Simulation summary

| Compound | Space group | Theory | Remark | Calculated electronic band gap [eV] |
|---|---|---|---|---|
| PbZrO4 | P2/c | PBE0 | - | 4.21 |
| rhombohedral Cd$_2$FeSbO$_6$ | R3, rhombohedral | DFT-HSE06 | - | 2.87 |
| orthorhombic Li$_2$Sr$_2$Ge$_3$ | Cmcm, orthorhombic | r²SCAN+rVV10 | - | 0.00 |
| monoclinic Mg$_2$HgTe$_3$ | Cc, monoclinic | DFT-HSE06 | - | 2.07 |
| monoclinic In$_3$AsSe$_3$ | Cm, monoclinic | DFT-HSE06 | - | 0.91 |
| monoclinic Na$_4$Ni(PO$_4$)$_2$ | P2$_1$/c, monoclinic | r²SCAN+U | - | 3.73 |
| AuGaTe2 | Ibam | r²SCAN+rVV10 | - | 0.00 |
| rhombohedral Ca$_3$SiO$_5$ | R3m, rhombohedral | DFT-HSE06 | - | 4.82 |
| (C2H10N2)Br2 | C2/m | DFT-HSE06 | - | 5.90 |
| monoclinic Cu$_2$CdGeSe$_3$S | Cm, monoclinic | DFT-HSE06 | - | 1.05 |
| triclinic SrSnGeO$_5$ | P-1, triclinic | DFT-HSE06 | - | 4.42 |
| trigonal Ca$_6$N$_3$I$_2$Br | P-3m1, trigonal | DFT-r2SCAN | - | 2.74 |
| Hg2Tl7 | C2/m | r²SCAN+rVV10 | - | 0.00 |
| UWO5 | Pcca | DFT-HSE06 | - | 0.34 |
| Ho3CoO6 | Cmc21 | DFT-HSE06 | 4f levels left out | 3.28 |
| tetragonal SrMgCl$_4$ | I4$_1$/a, tetragonal | DFT-HSE06 | - | 6.64 |